| formula | space group | system | method | remark | result |
|---|---|---|---|---|---|
| ScZrTiRu3 | P4mm, No. 99 | partner: MgO(001) | r2SCAN+rVV10 | - | adhesion energy per unit area on MgO(001) at the r²SCAN+rVV10 level 2.55 J/m^2 |
| film of ZrGe2 (010) [Cmcm] on LiBr (100) [Fm-3m] | - | - | r2SCAN+rVV10 | this method failed a lab check: work of separation | separation work 0.912 J/m^2 |
| film of BaMgF4 (010) [Cmc2_1] on Ba3Nb2O8 (01-12) [R-3m] | - | - | r2SCAN+rVV10 | - | separation work 0.940 J/m^2; minimum interfacial distance 2.54 angstrom; interface dipole potential 0.375 eV |
| ZnF2 (100) [P4_2/mnm]/AlInP2 (100) [P-4m2] [zincblende (110)] heterointerface, lattice match 2 | - | - | r2SCAN+rVV10 with HSE06 band edges | - | hole barrier from ZnF2 into AlInP2 -5.08 eV; electron barrier from AlInP2 into ZnF2 -1.11 eV |
| I4/mmm In(001) on Pnnm NiSb2(101) | - | - | r2SCAN+rVV10 | - | separation work 1.17 J/m^2; minimum interfacial distance 2.64 angstrom; contact potential Vc -0.831 eV |
| film of In (110) [I4/mmm] on B6O (01-12) [R-3m] | - | - | r2SCAN+rVV10 | - | minimum interfacial distance 2.26 angstrom; interface dipole potential -0.734 eV |
| film of MgI2 (0001) [P-3m1] on RbSmSe2 (0001) [R-3m] | - | - | r2SCAN+rVV10 | - | separation work 0.151 J/m^2; minimum interfacial distance 3.84 angstrom; interface dipole potential 0.723 eV |
| junction between Hg0.6875Zn0.3125Se0.125Te0.875 and Hg0.375Cd0.625S0.25Te0.75 (substrate: CdTe(001)) | - | - | HSE06 + spin-orbit coupling | - | electron barrier from Hg0.6875Zn0.3125Se0.125Te0.875 into Hg0.375Cd0.625S0.25Te0.75 0.211 eV; hole barrier from Hg0.6875Zn0.3125Se0.125Te0.875 into Hg0.375Cd0.625S0.25Te0.75 0.215 eV; calculated Eg(Hg0.6875Zn0.3125Se0.125Te0.875) 0.0683 eV; calculated Eg(Hg0.375Cd0.625S0.25Te0.75) 0.495 eV |
| CaF2 (111) [Fm-3m]/BaCO3 (100) [Pnma] heterointerface | - | - | r2SCAN+rVV10 with HSE06 band edges | - | hole barrier from CaF2 into BaCO3 -2.28 eV; electron barrier from BaCO3 into CaF2 0.943 eV |
| MgZr3N | Pm-3m | (100) surface | r2SCAN+rVV10 | - | E_surf 1.82 J/m^2 |
| BaSnO3 (110) [Pm-3m]/As2Se3 (010) [P2_1/c] heterointerface, lattice match 2 | - | - | r2SCAN+rVV10 with HSE06 band edges | - | hole barrier from BaSnO3 into As2Se3 -2.07 eV; electron barrier from As2Se3 into BaSnO3 -1.45 eV |
| Fm-3m NaBr(100) on P-42m AgIn5Se8(001) | - | - | r2SCAN+rVV10 with HSE06 band edges | - | hole barrier from NaBr into AgIn5Se8 -1.03 eV; electron barrier from AgIn5Se8 into NaBr 3.12 eV |
| CaI2 (0001) [P-3m1]/GeO2 (101) [P4_2/mnm] heterointerface | - | - | r2SCAN+rVV10 with HSE06 band edges | - | hole barrier from CaI2 into GeO2 1.76 eV; electron barrier from GeO2 into CaI2 2.28 eV |
| film of IrO2 (101) [P4_2/mnm] on ZrO2 (110) [P2_1/c] | - | - | r2SCAN+rVV10 | this method failed a lab check: work of separation | separation work 1.61 J/m^2 |
| SrSe (100) [Fm-3m]/Ca4As2O (001) [I4/mmm] heterointerface | - | - | r2SCAN+rVV10 with HSE06 band edges | - | hole barrier from SrSe into Ca4As2O -1.17 eV; electron barrier from Ca4As2O into SrSe -0.0926 eV |
| TaOs4Al3 | Pmma, No. 51 | - | DFT-r2SCAN | - | shear modulus of elasticity 139 GPa; Young's modulus 355 GPa |
| PbBrF (001) [P4/nmm]/PbTe (100) [Fm-3m] heterointerface | - | - | r2SCAN+rVV10 with HSE06 band edges | - | hole barrier from PbBrF into PbTe -3.13 eV; electron barrier from PbTe into PbBrF -0.251 eV |
| KF (100) [Fm-3m]/HfO2 (001) [P4_2/nmc] heterointerface | - | - | r2SCAN+rVV10 with HSE06 band edges | - | hole barrier from KF into HfO2 -0.175 eV; electron barrier from HfO2 into KF 1.92 eV |
| film of Mo3B2 (201) [P4/mbm] on AlSb (110) [F-43m] | - | - | r2SCAN+rVV10 | - | minimum interfacial distance 2.19 angstrom; interface dipole potential 0.287 eV |
| Fm-3m KH(110) on P-43m Cu3NbS4(110), fit 2 | - | - | r2SCAN+rVV10 | - | minimum interfacial distance 1.51 angstrom |
| N in the Cu matrix (T = 600 K) | - | - | DFT-r2SCAN | - | grain-boundary segregation free energy ΔG_seg -0.605 eV; E_seg at the most stable site -0.872 eV; volume misfit of the solute atom 9.88 Å³ |
| film of RuAl (100) [Pm-3m] on SrSnO3 (010) [Pnma] | - | - | r2SCAN+rVV10 | this method failed a lab check: work of separation | separation work 2.91 J/m^2 |
| film of PbF2 (110) [Fm-3m] on ZnTe (110) [F-43m] | - | - | r2SCAN+rVV10 | - | separation work 0.626 J/m^2; minimum interfacial distance 1.97 angstrom; interface dipole potential -1.31 eV |
| TaVCr | P4_122, No. 91 | - | DFT-PBEsol | - | enthalpy of formation -0.18 eV per atom |